Compound & Symmetry & Case & Theory & Remark & Result \\
\hline
CdB2GeO6 & No. 148 & - & r2SCAN meta-GGA & without LO-TO splitting & highest Γ-point phonon frequency 1246 1/cm \\
BaCd2O3 & No. 164 & - & DFT (PBEsol) & - & K_0 113 GPa \\
Ru2Ir & No. 187 & - & PET-OMat-S (machine-learned potential) & - & lowest zone-center optical phonon frequency (negative if imaginary) 75.30 1/cm \\
CaF2 & No. 58 & - & sX-LDA & doubtful: it includes the strain energy of another functional's geometry & ΔE vs. fluorite phase 106.5 meV per atom \\
Ge2N2O & No. 36 & under uniaxial strain of +2% in the [010] direction & DFT (PBEsol) & without LO-TO splitting & highest Γ-point phonon frequency 880 1/cm \\
ScPb2NbO6 & No. 38 & - & r2SCAN meta-GGA & doubtful & conduction-band effective mass 1.04 m_0 \\
CaAuZn2Si & I4mm & -2.4% uniaxial strain along [100] & PET-OMAD-S (machine-learned potential) & without LO-TO splitting & highest Γ-point phonon frequency 340 1/cm \\
NaLiAu2Pb2Te4 & No. 3 & - & DD-PBE0 & - & theoretical E_g 1.22 eV \\
Li2CdSiSeSTe2 & No. 8 & - & DFT (PBEsol) & - & formation energy from the elements -0.67 eV atom⁻¹ \\
Ag2GeSSe2 & No. 44 & - & r2SCAN meta-GGA & - & density of states within about 0.2 eV of the Fermi energy 0.145 states/eV per atom \\
CaSrSeTe & R3m & - & PET-MAD-S 1.6 (machine-learned potential) & without LO-TO splitting & highest Γ-point phonon frequency 211 1/cm \\
TaMoSe2Te2 & No. 156 & (0001) plane strained biaxially by +1.6% & r2SCAN+rVV10 & without LO-TO splitting & highest Γ-point phonon frequency 307 1/cm \\
Sr2BiInS5 & No. 36 & - & DFT (PBEsol) & - & directional harmonic mean hole mass ⟨1/m_h*⟩⁻¹ 0.667 m_0; polycrystalline shear modulus in the Voigt-Reuss-Hill approximation 24.81 GPa; VRH Young's modulus 63.38 GPa; Γ-point frequency of the computational cell's topmost phonon branch 350.3 1/cm; ν_H 0.277; polycrystalline P-wave velocity 4.015 km s⁻¹ \\
TiPtS2Se2 & No. 156 & under uniaxial strain of -2% in the [1-100] direction & r2SCAN+D3(BJ) & - & mean transverse strain ε_trans 0.658 % \\
CsSr2F5 & No. 139 & - & DFT (PBEsol) & - & atomic volume 19.8 Å3/atom \\
ZnCd4S2Se3 & No. 160 & (0001) plane strained biaxially by -1% & DFT (PBEsol) & - & atomic volume 25.3 Å3/atom \\